First-principles data

Ho2MgTiO6 in P21/c, monoclinic, (11-3)-oriented surface by DFT-r2SCAN → surface energy γ 1.48 J m-2